Simulation summary

Q: What does r²SCAN with spin–orbit coupling give for RbOH·3H2O in P2_1/c, monoclinic?
A: The valence spin splitting is 0.00 meV, the valence spin splitting coefficient α is 0.00 eV Å, the conduction spin splitting is 0.00 meV and the conduction spin splitting coefficient α is 0.00 eV Å.

Q: What does r²SCAN with spin–orbit coupling give for Cs2H3O8PSe in P2_1/c, monoclinic?
A: The valence spin splitting is 0.00 meV, the valence spin splitting coefficient α is 0.00 eV Å, the conduction spin splitting is 0.00 meV and the conduction spin splitting coefficient α is 0.00 eV Å.

Q: What does r²SCAN with spin–orbit coupling give for Cl4CsHgTl in P2_1/m, monoclinic?
A: The valence spin splitting is 0.00 meV, the valence spin splitting coefficient α is 0.00 eV Å, the conduction spin splitting is 0.00 meV and the conduction spin splitting coefficient α is 0.00 eV Å.

Q: What does r²SCAN with spin–orbit coupling give for wollastonite (monocalcium silicate) in P-1, triclinic?
A: The valence spin splitting is 0.00 meV, the valence spin splitting coefficient α is 0.00 eV Å, the conduction spin splitting is 0.00 meV and the conduction spin splitting coefficient α is 0.00 eV Å.

Q: What does r²SCAN with spin–orbit coupling give for OSiY in R-3m, rhombohedral?
A: The valence spin splitting is 0.00 meV, the valence spin splitting coefficient α is 0.00 eV Å, the conduction spin splitting is 0.00 meV and the conduction spin splitting coefficient α is 0.00 eV Å.

Q: What does r²SCAN with spin–orbit coupling give for Na2ZrGeSe4 in P2/m?
A: The valence spin splitting is 0.00 meV, the valence spin splitting coefficient α is 0.00 eV Å, the conduction spin splitting is 0.00 meV and the conduction spin splitting coefficient α is 0.00 eV Å.

Task: estimate the r²SCAN with spin–orbit coupling result for C13H12N4O7 in P-1, triclinic.
Answer: valence spin splitting 0.00 meV, valence spin splitting coefficient α 0.00 eV Å, conduction spin splitting 0.00 meV and conduction spin splitting coefficient α 0.00 eV Å

Q: What does r²SCAN with spin–orbit coupling give for barium zirconium trisulfide in C2/m, monoclinic?
A: The valence spin splitting is 0.00 meV, the valence spin splitting coefficient α is 0.00 eV Å, the conduction spin splitting is 0.00 meV and the conduction spin splitting coefficient α is 0.00 eV Å.

Q: What does r²SCAN with spin–orbit coupling give for At4NaY in P2/m, monoclinic?
A: The valence spin splitting is 0.00 meV, the valence spin splitting coefficient α is 0.00 eV Å, the conduction spin splitting is 0.00 meV and the conduction spin splitting coefficient α is 0.00 eV Å.

Q: What does r²SCAN with spin–orbit coupling give for AsCl6KSr in P312, trigonal?
A: The valence spin splitting is 0.00 meV and the conduction spin splitting is 180 meV.

Task: estimate the r²SCAN with spin–orbit coupling result for RbPdH in Cmcm.
Answer: valence spin splitting 0.00 meV, valence spin splitting coefficient α 0.00 eV Å, conduction spin splitting 0.00 meV and conduction spin splitting coefficient α 0.00 eV Å

Task: estimate the r²SCAN with spin–orbit coupling result for C13H14O4 in P-1.
Answer: valence spin splitting 0.00 meV, valence spin splitting coefficient α 0.00 eV Å, conduction spin splitting 0.00 meV and conduction spin splitting coefficient α 0.00 eV Å

Q: What does r²SCAN with spin–orbit coupling give for C8H12Cl2O4 in P2_1/c, monoclinic?
A: The valence spin splitting is 0.00 meV, the valence spin splitting coefficient α is 0.00 eV Å, the conduction spin splitting is 0.00 meV and the conduction spin splitting coefficient α is 0.00 eV Å.

Task: estimate the r²SCAN with spin–orbit coupling result for BaMg2O8V2 in I4_1/acd, tetragonal.
Answer: valence spin splitting 0.00 meV, valence spin splitting coefficient α 0.00 eV Å, conduction spin splitting 0.00 meV and conduction spin splitting coefficient α 0.00 eV Å

Q: What does r²SCAN with spin–orbit coupling give for Sr3MgGe2O8 in C2/c?
A: The valence spin splitting is 0.00 meV, the valence spin splitting coefficient α is 0.00 eV Å, the conduction spin splitting is 0.00 meV and the conduction spin splitting coefficient α is 0.00 eV Å.

Task: estimate the r²SCAN with spin–orbit coupling result for C9H17NO2 in P-1.
Answer: valence spin splitting 0.00 meV, valence spin splitting coefficient α 0.00 eV Å, conduction spin splitting 0.00 meV and conduction spin splitting coefficient α 0.00 eV Å

Task: estimate the r²SCAN with spin–orbit coupling result for Be2BiCl8Cs in R-3, rhombohedral.
Answer: valence spin splitting 0.00 meV, valence spin splitting coefficient α 0.00 eV Å, conduction spin splitting 0.00 meV and conduction spin splitting coefficient α 0.00 eV Å

Task: estimate the r²SCAN with spin–orbit coupling result for AsHgS3Tl in Cmce, orthorhombic.
Answer: valence spin splitting 0.00 meV, valence spin splitting coefficient α 0.00 eV Å, conduction spin splitting 0.00 meV and conduction spin splitting coefficient α 0.00 eV Å

Q: What does r²SCAN with spin–orbit coupling give for BaSrOTe in P4/nmm?
A: The valence spin splitting is 0.00 meV, the valence spin splitting coefficient α is 0.00 eV Å, the conduction spin splitting is 0.00 meV and the conduction spin splitting coefficient α is 0.00 eV Å.

Q: What does r²SCAN with spin–orbit coupling give for indium trichloride in R-3, rhombohedral?
A: The valence spin splitting is 0.00 meV, the valence spin splitting coefficient α is 0.00 eV Å, the conduction spin splitting is 0.00 meV and the conduction spin splitting coefficient α is 0.00 eV Å.

Task: estimate the r²SCAN with spin–orbit coupling result for Rb2CdSbH in P21/m.
Answer: valence spin splitting 0.00 meV, valence spin splitting coefficient α 0.00 eV Å, conduction spin splitting 0.00 meV and conduction spin splitting coefficient α 0.00 eV Å

Q: What does r²SCAN with spin–orbit coupling give for AlBiO6Te in P312, trigonal?
A: The valence spin splitting is 1 meV and the conduction spin splitting is 840 meV.

Task: estimate the r²SCAN with spin–orbit coupling result for K2O6S2Se in P2_1/c, monoclinic.
Answer: valence spin splitting 0.00 meV, valence spin splitting coefficient α 0.00 eV Å, conduction spin splitting 0.00 meV and conduction spin splitting coefficient α 0.00 eV Å

Task: estimate the r²SCAN with spin–orbit coupling result for BaZn2F6 in C2/m.
Answer: valence spin splitting 0.00 meV, valence spin splitting coefficient α 0.00 eV Å, conduction spin splitting 0.00 meV and conduction spin splitting coefficient α 0.00 eV Å